First-principles data

## Mg4ScSe5 [I4/mmm], Cd substituting for Mg (site 2 of 2), 1 in 20
SevenNet-0 (machine-learned potential) results
ΔE_sub: 1.42 eV

## rock-salt ZrN [Fm-3m], (001) surface, 20.5 Å film
DFT-r2SCAN results
γ_surf: 1.56 J m⁻²

## tetragonal BiZn₂Y₅ [I4/mcm, tetragonal], neutral Zn on the Y site (Zn_{Y}) (14-fold site), supercell size: 32 atoms
DFT-HSE06 results
N(E) within ~0.4 eV of EF: 0.549 states/eV per atom

## Ga2Al [P4/mmm], neutral Ga vacancy, 54-atom cell
DFT-r2SCAN results
mean outward NN displacement Δr around the defect: -0.069 angstrom
maximum atomic displacement in the host lattice: 0.170 angstrom